Computed values

Crystal, System, Method, Remark, "O 1s binding energy shift in the initial-state approximation, relative to the O mean in the pristine film [eV]", Initial-state O 1s core-level shift (CLS) from the same atom's binding energy in the pristine structure [eV]
amorphous-phase InGaZnO4, "O atom (bonded to 1 In, 1 Ga and 1 Zn; 3.16 Å from the defect) at interstitial H (charge -1; as H on metal; nearest metals Zn at 1.6 Å, Zn at 1.7 Å, Ga at 2.5 Å, Ga at 2.8 Å and In at 3.5 Å)", r²SCAN, "not checked against measurements; a learned potential made the glass; usually not the lowest form at this charge; includes a lasting rearrangement of the glass; without the cell's charged background, about 0.2 eV higher per unit of positive charge; with the core hole its sign may differ", 0.04, 0.05